Crystal & Symmetry & Case & Theory & Remark & Result \\
\hline
low-density a-InGaZnO4 (ρ = 5.24 g/cm³) & - & O atom (bonded to 1 In, 1 Ga and 1 Zn; 2.56 Å from the defect) at interstitial H (charge -1; as a hydroxyl; nearest metals Ga at 2.6 Å, In at 2.7 Å, In at 2.7 Å, In at 2.9 Å and Zn at 3.0 Å) & LAK on r2SCAN geometries & such values missed their lab check; a learned potential made the glass; metals trap two of the electrons, and in HSE06 such forms are almost never as stable as charge +1; includes a lasting rearrangement of the glass & quadrupole coupling C_Q of ¹⁷O 4.31 MHz \\
3R-MoS2 & R3m, no. 160 & chromium at the molybdenum position, using elemental reference phases for the atomic chemical potentials & r2SCAN+rVV10 with HSE06 band edges & not checked against measurements & formation energy with Fermi level in mid gap 1.15 eV; most stable charge with Fermi level in mid gap 0.00 e \\
NbSi2 film grown by thermal ALD from sequential NbF5 and SiH2I2 exposures, in that order, on Si-terminated NbSi2(10-12) & - & doses: 10 Pa for 2 s then 100 Pa for 10 s, with 5 s purges & a mean-field microkinetic model on optB88-vdW//rev-vdW-DF2 (worse than guessing on published processes) & this model missed its lab check; depends on steps whose barriers are unknown; some by-products' volatility is assumed; saturation is unsure, as dense layers rebuild the surface; a dose's limit may be the assumed depth at some temperatures & lowest temperature of the ALD window (scanned from 50 to 400 °C) 225 °C; highest temperature of the ALD window (scanned from 50 to 400 °C) 400 °C \\
polar orthorhombic Hf0.5Zr0.5O2 (space group 29) with cation-site Sc at 6.25% and compensating O vacancies on 1.56% of the O sublattice & - & (001) film, +2% epitaxial strain, one Hf15Zr15Sc2O63 SQS supercell & r2SCAN+rVV10 & not checked against measurements & lattice constant a 5.346 Å; lattice constant b 5.141 Å; lattice constant c 5.016 Å \\